Calculated properties

rMS-RPBEl gives In1 La1 Y2 (I-4m2) a DOS near EF (about ±0.2 eV) of 1.243 states/eV per atom and an average vF of 2.534 10⁵ m/s.

DFT-r2SCAN predicts that selenium-site arsenic (site 1 of 3) in Cs2 Ge1 Se3 (C2/m) (1 in 18) has a total spin moment per cell of 1 Bohr magnetons and a largest local spin magnetic moment μ_spin of 0.416 Bohr magnetons.

r2SCAN+D3(BJ) predicts that selenium-site antimony (site 6 of 6) in Hf1 S1 Se3 Ti1 (P3m1) (1 in 18) has an a-axis lattice constant of 3.613 angstrom, a lattice parameter c of 24.14 angstrom, an average nearest-neighbor distance at the 3-coordinate dopant site of 2.890 angstrom and a volumetric strain based on volume per atom of -0.258 %.

DFT-HSE06 predicts that a neutral copper-on-palladium antisite (site 3 of 3) in Ca1 Cu6 Pd6 (C2/m) (26-atom cell) has a DOS near EF (about ±0.4 eV) of 0.227 states/eV per atom.

M05-2X predicts that Na substituting for Li in LiUO3 (R3c) (1 in 8) has a theoretical occupied-unoccupied gap of 7.909 eV, a total spin moment per cell of 8 Bohr magnetons and a largest local spin magnetic moment μ_spin of 1.034 Bohr magnetons.

MVS gives LiH2N (C2/c) an electron effective mass m* of 0.56 m₀.

DFT-PBEsol gives a neutral selenium-on-chromium antisite in Cr3 Se8 (R-3) (33-atom cell) a mean outward NN displacement Δr around the defect of 0.212 angstrom and a maximum displacement of a host atom from its unrelaxed position of 0.224 angstrom.

DFT-PBEsol gives a neutral gallium self-interstitial in Ba2 Ga4 In3 Sn1 (P-4m2) (30-atom cell, from the pure elements) (remark: doubtful) a formation enthalpy of 1.70 eV.

DFT-HSE06 predicts that the (110) surface of B2NP (Pmc21) (10.0 Å film) has a theoretical minimum vertical band gap of 2.153 eV.

HSE12s predicts that zinc-site germanium in hexagonal ZnTiO3 (1 in 8) (remark: doubtful) has a theoretical largest gap near EF of 2.760 eV. In experiments on undoped ZnTiO3 (R-3), the band gap is 3.1 eV.

DFT-HSE06 gives the (100) surface of SrScIn (P4/nmm) (9.8 Å film) a conduction band minimum below the vacuum level of 3.01 eV.

r2SCAN+D3(BJ)-ATM predicts that a neutral hafnium-on-scandium antisite (site 2 of 4) in Hf1 Mg1 O12 Sc6 (C2) (40-atom cell) has a total spin moment per cell of 1 Bohr magnetons and a largest local spin magnetic moment μ_spin of 0.191 Bohr magnetons.

DFT (LDA) gives the Ga3 La1(010) surface (C2/m) (10.6 Å film) a DOS near EF (about ±0.2 eV) of 0.418 states/eV per atom.

DFT-PBEsol gives a neutral palladium monovacancy in Cu1 Hf4 Pd1 (P4/mmm) (54-atom cell) a DOS near EF (about ±0.4 eV) of 0.645 states/eV per atom.

DFT-PBEsol predicts that a neutral phosphorus monovacancy in As1 P2 Rb2 (Fmmm) (30-atom cell) has a total spin moment per cell of 1 Bohr magnetons and a largest local spin magnetic moment μ_spin of 0.138 Bohr magnetons.

PET-OMat-S (machine-learned potential) predicts that the Cl3 K1 Mn1(100) surface (P4/mbm) (3.4 Å film) (remark: not the ground state) has a surface energy γ of 0.17 J/m2.

r2SCAN+D3(BJ) gives CaHfN2 (R-3m) a ΔEf of -1.90 eV/atom.

sX-LDA gives the (010) surface of LiSrAs (Pnma) (11.2 Å film) an ionization energy of 3.35 eV.

DFT-r2SCAN gives Au1 Hf4 Ir1 (P4/mmm) a DOS near EF (about ±0.2 eV) of 0.492 states/eV per atom.

r2SCAN+D3(BJ)-ATM predicts that the (10-10) surface of MoVC2 (P-3m1) (12.4 Å film) has a DOS near EF (about ±0.2 eV) of 0.649 states/eV per atom.

DFT-PBEsol gives Ag4 Ba2 In1 Sn3 (P-4m2) a DOS near EF (about ±0.4 eV) of 0.498 states/eV per atom.

MACE-MPA-0 (machine-learned potential) predicts that Ba1 Ge1 Ir1 O6 (P312) (remark: not the ground state) has a cell volume per atom of 15.3 Å3/atom.

DFT-r2SCAN gives gold-site nickel in As2 Au1 Cs5 (R-3m) (1 in 4) (remark: doubtful: the run may have ended in a false, metastable or unconverged electronic or spin state) a substitution energy E_sub of 1.52 eV.

r2SCAN+rVV10 gives S5 Se5 Sn4 Ta1 (Cm) a DOS near EF (about ±0.4 eV) of 0.128 states/eV per atom.